Simulation summary

C6H4B2N2SeCl6 (C2/c, monoclinic), Se-on-Cl antisite
functional: the study of a defect (r2SCAN+rVV10, against HSE06's band edges)
ΔE_f of the defect at midgap under optimal growth conditions for its formation: 1.90 eV

SrYScTe4 (Pnma, orthorhombic)
functional: r2SCAN
volumetric mass density: 5.28 g/cm^3
formation energy with respect to competing phases: 4 meV/atom
cohesive energy per atom: 4.42 eV/atom

Ba3Sr4O7 (R-3m, rhombohedral)
functional: a fit to the RPA's screening (on r2SCAN's bands)
range-separation parameter: 1.36 Å⁻¹

Sc36In18BN18 (P3m1, trigonal), treated as non-magnetic
functional: r2SCAN
volumetric mass density: 5.27 g/cm^3
cohesive energy per atom: 5.07 eV/atom
DOS(E_F): 0.75 per eV per atom

BaMg3Pt2 (C2/m, monoclinic), neutral vacant Pt site
functional: r2SCAN
total magnetic moment difference (cell with one vacancy minus perfect cell): 0.00 μB

stannite Cu2CdSiTe4 (I-42m), (001) surface
functional: r2SCAN+rVV10
electron affinity (semilocal DFT): 3.86 eV
ionisation potential from a semi-local functional: 4.60 eV

Sc5HfN4 (C2/m, monoclinic), interstitial H
functional: r2SCAN
binding energy for single-H insertion: 0.74 eV
change in cell volume induced by one extra hydrogen atom: -0.9 Å3
change in total magnetization of the cell upon insertion of one H atom: 0.00 μB

Cu16InGa15Te16S16 (P1)
functional: r2SCANh
calculated band gap in the presence of spin-orbit coupling: 1.52 eV
volumetric mass density: 5.40 g/cm^3
formation energy with respect to competing phases: 42 meV/atom

In2SeS2 (I4_1/amd, tetragonal), (001) face
functional: r2SCAN
E_surf: 0.23 J m⁻²

Y4Ir2NCl (R-3m), no spin
functional: r2SCAN+D4
volumetric mass density: 7.74 g/cm^3
DOS(E_F): 0.52 per eV per atom

Ba2Ni2Ir (R-3m, rhombohedral)
functional: r2SCAN+rVV10
remark: the magnetic order is undecided
magnetization M: 0.16 Bohr magnetons per atom

MgMnO3 (R-3)
functional: HSE06
ε(0): 12.5

CsSbI4 (C2/c, monoclinic), (11-1) face
functional: r2SCAN+rVV10
E_surf: 0.18 J m⁻²

NdTe2Se (Cmcm)
functional: optB86b-vdW
energy of exfoliation: 26.1 meV/Å²

Th4GeAs3 (Pm-3m, cubic)
functional: r2SCAN+rVV10
calculated bandgap energy: 0.00 eV

Mg3Bi4Sb2 (P-1, triclinic), (010) face
functional: r2SCAN+rVV10
WF: 4.16 eV

Cs3(CO3)Cl (R-3c, rhombohedral)
functional: HSE06
calculated bandgap energy: 5.11 eV

Pb4TiO6 (Cc, monoclinic), Pb-site Na
functional: the study of a defect (r2SCAN, against HSE06's band edges)
ΔE_f of the defect at midgap under optimal growth conditions for its formation: -0.19 eV

SrIrAl4Si2 (P4/mmm, tetragonal)
functional: r2SCAN
lowest antisite pair formation energy: 0.94 eV

Sc2Hf3N4 (P-3m1)
functional: r2SCAN
atomic volume: 13.0 Å3/atom

ZnAlBiTe (R3m, rhombohedral), (11-20) face
functional: r2SCAN+rVV10
ionization potential: 4.84 eV

CaAu (Cmcm), (101) surface
functional: r2SCAN+rVV10
WF: 3.04 eV

CaB2C2 (I4/mcm), (103) surface
functional: r2SCAN+rVV10
E_surf: 1.69 J m⁻²

Ta5GaSn2 (I4/mcm, tetragonal), (210) face
functional: r2SCAN
WF: 4.23 eV

Cs2O2 (cesium peroxide) (Immm, orthorhombic)
functional: r2SCAN
magnetization M: 0.00 Bohr magnetons per atom

Pd4Cu5Al (P-1, triclinic)
functional: r2SCAN
atomic volume: 13.1 Å3/atom

Hf3Ru4In (Im-3m, cubic), (100) face
functional: r2SCAN
WF: 3.80 eV

Zr2Ge (I4/mcm, tetragonal)
functional: LDA
volumetric mass density: 7.45 g/cm^3
formation energy with respect to competing phases: -22 meV/atom
DOS(E_F): 0.51 per eV per atom

V3Zn (Pm-3n, cubic)
functional: r2SCAN
atomic volume: 13.8 Å3/atom

Hf2CoP (P2_1/m, monoclinic), (111) face, treated as non-magnetic
functional: r2SCAN
E_surf: 1.81 J m⁻²

LuNbC2 (R-3m, rhombohedral)
functional: r2SCAN
volumetric mass density: 9.68 g/cm^3
formation energy with respect to competing phases: -59 meV/atom
cohesive energy per atom: 7.18 eV/atom
DOS(E_F): 0.15 per eV per atom

Sc4V23FeGe24 (C2), (010) surface
functional: PBEsol
E_surf: 1.79 J m⁻²